At the HISS level, a RuNi5(0 1 0) slab in Pmmn (film 3.7 angstroms in thickness) (remark: doubtful) shows a WF of 4.25 eV.
According to rev-vdW-DF2, strontium incorporated on the potassium sublattice (Sr_{K}) in CsKSb3 in Fmmm (1/6 substitution) (remark: doubtful: it includes the strain energy of another functional's geometry) has a substitution energy of -0.85 eV.
According to r²SCAN, the (110) surface of Y2NiZn in P4/mmm (7.2 Å film) has a WF of 3.37 eV.
At the PBEsol level, a SrPtO3(11-20) slab in R-3 (film 8.3 angstroms in thickness) shows a computed energy gap of 0.71 eV.
At the PBEsol level, silver incorporated on the strontium sublattice (Ag_{Sr}) in antiperovskite Sr3SnO in Pm-3m (1/24 substitution) shows a computed electronic gap between occupied and empty levels of 0.000 eV.
At the HISS level, a PdAg2(0 0 1) slab in Pnma (film 4.5 angstroms in thickness) shows a computed energy gap of 0.00 eV.
At the PBEsol level, Ga substituting for Au (5-fold site) in Sr2Au3Zn4Al in C222 (1 in 9) shows an a-axis length of 6.011 Å, a unit-cell edge length b of 6.015 Å, a unit-cell parameter c of 11.21 Å, an average nearest-neighbor distance at the 5-coordinate dopant site of 2.556 Å and a ΔV_atom/V_atom of -0.407 %.
When Cu2ZnGeSe4 (I-42m) is measured, a = 5.62, c = 11.06 Å (stannite). According to r²SCAN, stannite-type CZGeSe has an a-axis length of 5.583 Å and a unit-cell parameter c of 11.18 Å.